{"formula": "AlGa2Ag3Se6", "sg": "I-4, no. 82", "xc": "r²SCAN", "remark": "signs depend on the cell's orientation", "SHG coefficient d14 [pm/V]": -32.6, "SHG coefficient d31 [pm/V]": 5.95}
{"formula": "CsMgAsO4·6H2O", "sg": "F-43m, no. 216", "case": "mobile electrons", "xc": "HSE06 with spin–orbit coupling", "900 K Seebeck coefficient when doped to 1e+18 carriers per cubic centimeter [μV/K]": -548, "900 K Seebeck coefficient when doped to 1e+19 carriers per cubic centimeter [μV/K]": -351, "900 K Seebeck coefficient when doped to 1e+20 carriers per cubic centimeter [μV/K]": -167}